First-principles data

| crystal | space group | system | method | remark | WF [eV] | lab value |
|---|---|---|---|---|---|---|
| CoCuSi2(010) | Pmc21 | 5.6 Å film | r²SCAN | - | 4.1 | - |
| Bi2Sb4Se3Te6 | - | Sn atom occupying a Sb lattice site (SnSb) (site 1 of 2) in a sheet, 25% Sn | AM05 | - | 4.9 | - |
| CuNi3 | - | film with its surfaces parallel to the (111) planes, about 8 Å thick, with Pt for the outermost Cu | AM05 | - | 5.3 | - |
| GeBiSbTe4 | R3m | sheet, 2 layers | LDA | doubtful | 5.3 | - |
| AlB2-type ZrB2(11-20) | - | 9.4 Å film | RPBE | - | 3.6 | ZrB2 (P6/mmm): work function 3.67 eV (extrapolated to 0 K; increases linearly with temperature, thermionic emission) |
| NiAl | - | film with its surfaces parallel to the (110) planes, about 12 Å thick, with Pt for the outermost Al | GGA-PBEsol | - | 5.3 | - |
| rock salt NiO(110) | - | 8.7 Å film | GGA-PBEsol | not the ground state | 4.9 | NiO (NaCl type, Fm-3m): work function 5.55 eV |
| ε-FeSi | P213 | (001) surface, 8.9 Å film | r²SCAN | doubtful | 4.6 | - |
| Hf3SnSe2S6 | - | freestanding sheet | GGA-PBE | - | 6.3 | - |
| NbSSe | R3m | freestanding sheet, 3 layers | PBE+D3(BJ) | doubtful | 5.6 | - |
| FeSe | - | P substituting for Se in a sheet, 25% P | LDA | doubtful | 4.7 | - |
| LiPdGa2(110) | Fm-3m | 6.6 Å film | rev-vdW-DF2 | - | 4.3 | - |
| TaSe2 | - | Cl atom occupying a Se lattice site (ClSe) in a sheet, 7.14% Cl | GGA-PBEsol | doubtful | 5.4 | - |
| rock salt HfN(001) | - | 6.7 Å film | GGA-PBE | - | 1.8 | HfN (Fm-3m): work function 3.7 eV |
| eta-AuSn4(001) | Ccce | 6.7 Å film | rev-vdW-DF2 | - | 4.1 | - |
| Nb2WMo2(010) | Fmm2 | 6.8 Å film | GGA-PBE | - | 4.7 | - |